First-principles data

[DFT (PBEsol)] Ni2Si (No. 225), in the unit cell of Pd2Si: frequency of the lowest Γ-point optical mode (negative values denote imaginary frequencies) = 142.2 1/cm
[HISS] HfRhAgSn (No. 216): frequency of the lowest Γ-point optical mode (negative values denote imaginary frequencies) = 103.7 1/cm
[PET-OMat-S (machine-learned potential)] B2Al3P5 (No. 160): frequency of the lowest Γ-point optical mode (negative values denote imaginary frequencies) = 76.70 1/cm
[PET-OMAD-S (machine-learned potential)] Cd2PCl (No. 160): frequency of the lowest Γ-point optical mode (negative values denote imaginary frequencies) = 31.09 1/cm
[r2SCAN meta-GGA] K2PdF3Cl (No. 38): frequency of the lowest Γ-point optical mode (negative values denote imaginary frequencies) = 78.41 1/cm
[HSE06+D3] C6H3I3 (No. 19), external pressure of 1.5 GPa: frequency of the lowest Γ-point optical mode (negative values denote imaginary frequencies) = 22.89 1/cm
[MACE-MPA-0 (machine-learned potential)] CuB2GeO6 (No. 148): frequency of the lowest Γ-point optical mode (negative values denote imaginary frequencies) = 166.5 1/cm
[MACE-MPA-0 (machine-learned potential)] LuCr2Ga2 (I4/mmm): frequency of the lowest Γ-point optical mode (negative values denote imaginary frequencies) = -92.35 1/cm
[r²SCAN+D3(BJ)] SbCl5 (No. 14), external pressure of 1 GPa: frequency of the lowest Γ-point optical mode (negative values denote imaginary frequencies) = 27.30 1/cm
[DFT (PBEsol)] ordered Mg0.5Zn0.5S0.5Se0.5 (No. 6): frequency of the lowest Γ-point optical mode (negative values denote imaginary frequencies) = 58.68 1/cm, orientationally averaged electronic relative permittivity εr,∞ = 5.496, directionally averaged long-wavelength refractive index = 2.344
[SevenNet-l3i5 (machine-learned potential)] RbAlSe2O8 (No. 164): frequency of the lowest Γ-point optical mode (negative values denote imaginary frequencies) = -142.7 1/cm
[HSE06 hybrid DFT] SrGaSiH (P3m1): frequency of the lowest Γ-point optical mode (negative values denote imaginary frequencies) = 126.0 1/cm
[EAM (force field)] Ti2CoCuAl4 (No. 166): frequency of the lowest Γ-point optical mode (negative values denote imaginary frequencies) = 41.41 1/cm
[MACE-MPA-0 (machine-learned potential)] Cs5AuAs2 (No. 166): frequency of the lowest Γ-point optical mode (negative values denote imaginary frequencies) = 22.78 1/cm
[BEEF-vdW] ordered In0.25Al0.75Sb0.25As0.75 (No. 25): frequency of the lowest Γ-point optical mode (negative values denote imaginary frequencies) = 55.53 1/cm
[r2SCAN meta-GGA] ScInPbCl6 (No. 149): frequency of the lowest Γ-point optical mode (negative values denote imaginary frequencies) = -30.28 1/cm